Computed values

According to r2SCAN+rVV10, against HSE06's band edges, As on Te's site in Cd4Te3Se [P-43m] has an acceptor ionization energy of 0.42 eV and an energy separation between the deepest defect level and the nearest band edge of 0.42 eV.
At the r2SCAN+rVV10, against HSE06's band edges level, manganese substituting for indium in InHg2AgS4 [Cm] shows an acceptor ionization energy of 0.10 eV and an energy separation between the deepest defect level and the nearest band edge of 0.10 eV.
According to r2SCAN, against HSE06's band edges, Cd on Sc's site in Sc3Ga5O12 [Ia-3d] has an acceptor ionization energy of 1.01 eV and an energy separation between the deepest defect level and the nearest band edge of 1.01 eV.
According to r2SCAN, against HSE06's band edges, Sn on Nb's site in Li8TaNb7O24 [R3] has an acceptor ionization energy of 1.19 eV, an energy separation between the deepest defect level and the nearest band edge of 1.19 eV, a defect-related photoluminescence (PL) peak energy of 2.55 eV and a classical carrier capture barrier ΔEb of 1.26 eV.